When RuRh3Al4 in Pmmm is calculated with DFT-r2SCAN, the heat of formation is -1.10 eV per atom.

We ran r2SCAN+rVV10 on CrHfSe4 in P2/m and found that its product of resistivity and electron mean free path along the least favourable axis is 42.7 ×10⁻¹⁶ Ω m² and its transport spin polarisation is 17 %.

When Ti3NiCu2S8 in R-3m is calculated with DFT-r2SCAN, the Drude plasma frequency is 0.71 eV, the vF,rms is 2.24 ×10⁵ m/s, the resistivity–mean free path product (ρλ) is 236 ×10⁻¹⁶ Ω m², the min. plasma freq. is 0.70 eV, the largest intraband plasma frequency is 0.73 eV and the ρλ along the most favorable axis is 211 ×10⁻¹⁶ Ω m².

When AcBa2TlF8 in I-4m2 is calculated with DFT-HSE06, the calculated smallest direct gap is 6.45 eV, the calculated electronic band gap Eg with SOC included is 6.07 eV and the calculated minimum vertical band gap in the presence of SOC is 6.18 eV.